Calculated properties

Calculations on the 22 O atoms (those within 4 Å of the defect) at an O vacancy with one H 4.4 Å away (charge +1; as H on metal; the missing O was bonded to 1 In and 2 Ga; the metals nearest to the vacant site are Ga at 2.1 Å, Ga at 2.5 Å, In at 2.7 Å, In at 3.1 Å and Ga at 3.2 Å) in a-In-Ga-O (cation ratio In:Ga = 2:1) with DFT-r2SCAN (remark: not checked against measurements; a learned potential made the glass; without the cell's charged background, about 0.2 eV higher per unit of positive charge) yield a mean initial-state ΔE_B(O 1s) relative to the same atoms with no defect of 0.17 eV.

With DFT-r2SCAN, we obtain for the 12 O atoms (those within 4 Å of the defect) at an O vacancy holding one H (charge -1; as H on metal; the missing O was bonded to 2 In and 2 Zn; nearest metals Zn at 2.0 Å, In at 2.0 Å, Zn at 2.2 Å, In at 2.4 Å and Zn at 3.1 Å) in amorphous InGaZnO_x (In/Ga/Zn molar ratio 5/1/6) (remark: not checked against measurements; a learned potential made the glass; it may ionize in a larger cell; metals trap two of the electrons, and in HSE06 such forms are almost never as stable as charge +1; without the cell's charged background, about 0.2 eV higher per unit of positive charge) a mean initial-state ΔE_B(O 1s) relative to the same atoms with no defect of -0.04 eV.

With DFT-r2SCAN, we obtain for the 11 non-hydroxyl O atoms (those within 4 Å of the defect) at interstitial H (charge -1; as a hydroxyl; nearest metals Ga at 2.3 Å, Zn at 2.5 Å, Ga at 2.7 Å, Zn at 2.8 Å and Ga at 2.9 Å) in a-Ga-Zn-O (cation ratio Ga:Zn = 2:1) (remark: not checked against measurements; a learned potential made the glass; metals trap two of the electrons; without the cell's charged background, about 0.2 eV higher per unit of positive charge) a mean initial-state ΔE_B(O 1s) relative to the same atoms with no defect of 0.00 eV.

With DFT-r2SCAN, we obtain for the 11 O atoms (those within 4 Å of the defect) at an O vacancy holding one H (charge +1; as H on metal; the missing O was bonded to 2 In and 1 Ga; nearest metals Ga at 1.7 Å, In at 2.2 Å, In at 2.3 Å, In at 3.6 Å and In at 3.7 Å) in a-In-Ga-O (cation ratio In:Ga = 1:1) (remark: not checked against measurements; a learned potential made the glass; without the cell's charged background, about 0.2 eV higher per unit of positive charge) a mean initial-state ΔE_B(O 1s) relative to the same atoms with no defect of 0.13 eV.

With DFT-r2SCAN, we obtain for the 15 non-hydroxyl O atoms (those within 4 Å of the defect) at interstitial H (charge +1; as a hydroxyl; nearest metals Ga at 2.3 Å, Ga at 2.7 Å, In at 2.7 Å, Ga at 2.8 Å and Ga at 2.9 Å) in a-In-Ga-O (cation ratio In:Ga = 1:2) (remark: not checked against measurements; a learned potential made the glass; includes a lasting rearrangement of the glass; without the cell's charged background, about 0.2 eV higher per unit of positive charge) a mean initial-state ΔE_B(O 1s) relative to the same atoms with no defect of 0.02 eV.

Calculations on the 13 O atoms (those within 4 Å of the defect) at an O vacancy (charge 0; the missing O was bonded to 2 In and 2 Zn; nearest metals Zn at 1.5 Å, In at 1.9 Å, In at 2.0 Å, Zn at 2.9 Å and Zn at 3.5 Å) in amorphous InGaZnO_x (In/Ga/Zn molar ratio 5/1/3) with DFT-r2SCAN (remark: not checked against measurements; a learned potential made the glass; the structure isn't a minimum in HSE06) yield a mean initial-state ΔE_B(O 1s) relative to the same atoms with no defect of -0.02 eV.

With DFT-r2SCAN, we obtain for the 18 O atoms (those within 4 Å of the defect) at an O vacancy with one H 2.2 Å away (charge -1; as H on metal; the missing O was bonded to 3 Ga; the metals nearest to the vacant site are Ga at 1.5 Å, Ga at 1.6 Å, Ga at 2.2 Å, In at 3.2 Å and Ga at 3.4 Å) in a-In-Ga-O (cation ratio In:Ga = 1:5) (remark: not checked against measurements; a learned potential made the glass; metals trap two of the electrons, and in HSE06 such forms are almost never as stable as charge +1; without the cell's charged background, about 0.2 eV higher per unit of positive charge) a mean initial-state ΔE_B(O 1s) relative to the same atoms with no defect of -0.14 eV.

With DFT-r2SCAN, we obtain for the 12 O atoms (those within 4 Å of the defect) at an O vacancy holding one H (charge +1; as H on metal; the missing O was bonded to 1 In and 2 Zn; nearest metals Zn at 1.7 Å, Zn at 1.7 Å, Zn at 2.8 Å, In at 3.0 Å and In at 3.3 Å) in amorphous InGaZnO_x (In/Ga/Zn molar ratio 1/1/4) (remark: not checked against measurements; a learned potential made the glass; includes a lasting rearrangement of the glass; without the cell's charged background, about 0.2 eV higher per unit of positive charge) a mean initial-state ΔE_B(O 1s) relative to the same atoms with no defect of -0.30 eV.

Calculations on the 14 O atoms (those within 4 Å of the defect) at interstitial H (charge -1; as H on metal; nearest metals In at 1.8 Å, In at 1.9 Å, Zn at 2.7 Å, Zn at 3.0 Å and In at 3.2 Å) in amorphous In-Ga-Zn oxide (In:Ga:Zn = 2:1:1) with DFT-r2SCAN (remark: not checked against measurements; a learned potential made the glass; usually not the lowest form at this charge; without the cell's charged background, about 0.2 eV higher per unit of positive charge) yield a mean initial-state ΔE_B(O 1s) relative to the same atoms with no defect of 0.01 eV.

With DFT-r2SCAN, we obtain for the 15 O atoms (those within 4 Å of the defect) at an O vacancy holding one H (charge -1; as H on metal; the missing O was bonded to 4 Zn; nearest metals Zn at 1.7 Å, Zn at 1.7 Å, Zn at 1.9 Å, Zn at 2.3 Å and Zn at 3.2 Å) in a-In-Zn-O (cation ratio In:Zn = 1:2) (remark: not checked against measurements; a learned potential made the glass; it may ionize in a larger cell; metals trap two of the electrons, and in HSE06 such forms are almost never as stable as charge +1; without the cell's charged background, about 0.2 eV higher per unit of positive charge) a mean initial-state ΔE_B(O 1s) relative to the same atoms with no defect of -0.07 eV.